Calculated properties

FeC₄PH₁₂Br₄ in F4̄3m, #216 by r²SCAN+rVV10 => EFG V_zz (Fe) 0.018 ×10²¹ V/m², Fe quadrupolar asymmetry parameter η_Q 0.00, EFG V_zz (C) 1.11 ×10²¹ V/m², C quadrupolar asymmetry parameter η_Q 0.00, EFG V_zz (P) 0.009 ×10²¹ V/m², P quadrupolar asymmetry parameter η_Q 0.00
CaYCuSe2S in Cmcm by r²SCAN => EFG V_zz (Ca) -1.36 ×10²¹ V/m², Ca quadrupolar asymmetry parameter η_Q 0.87, magnitude of the Ca quadrupole coupling constant 1.34 MHz, Ca NQR frequency ν_NQR (highest line) 0.264 MHz, EFG V_zz (Y) 0.89 ×10²¹ V/m², Y quadrupolar asymmetry parameter η_Q 0.11
Sr₃CeS₇ (strontium cerium sulfide) in Imm2, #44 by r²SCAN+rVV10 => EFG V_zz (Ce) -5.97 ×10²¹ V/m², Ce quadrupolar asymmetry parameter η_Q 0.75
SrPdBi3 in Pmn21 by r²SCAN+rVV10 => EFG V_zz (Sr) -3.85 ×10²¹ V/m², Sr quadrupolar asymmetry parameter η_Q 0.75, magnitude of the Sr quadrupole coupling constant 28.4 MHz, Sr NQR frequency ν_NQR (highest line) 4.51 MHz, EFG V_zz (Pd) -2.30 ×10²¹ V/m², Pd quadrupolar asymmetry parameter η_Q 0.41
Co(H₂PO₂)Cl·H₂O in Pbca, #61 by r²SCAN+U+rVV10 => EFG V_zz (Co) 9.42 ×10²¹ V/m², Co quadrupolar asymmetry parameter η_Q 0.34, magnitude of the Co quadrupole coupling constant 95.6 MHz, Co NQR frequency ν_NQR (highest line) 20.3 MHz, EFG V_zz (P) -3.16 ×10²¹ V/m², P quadrupolar asymmetry parameter η_Q 0.92
Ti2Fe3Si in P63/mmc by r²SCAN => EFG V_zz (Si) -2.61 ×10²¹ V/m², Si quadrupolar asymmetry parameter η_Q 0.00
C₈H₉CuF₈N₄Sb in P4/nmm, #129 by r²SCAN+rVV10 => EFG V_zz (Cu) -13.7 ×10²¹ V/m², Cu quadrupolar asymmetry parameter η_Q 0.00, magnitude of the Cu quadrupole coupling constant 72.9 MHz, Cu NQR frequency ν_NQR (highest line) 36.4 MHz, EFG V_zz (Sb) -2.13 ×10²¹ V/m², Sb quadrupolar asymmetry parameter η_Q 0.00
PuAcN₂Br in P2₁/m, #11 by r²SCAN => EFG V_zz (Ac) 17.8 ×10²¹ V/m², Ac quadrupolar asymmetry parameter η_Q 0.82, EFG V_zz (Br) 3.63 ×10²¹ V/m², Br quadrupolar asymmetry parameter η_Q 0.76, magnitude of the Br quadrupole coupling constant 27.1 MHz, Br NQR frequency ν_NQR (highest line) 14.8 MHz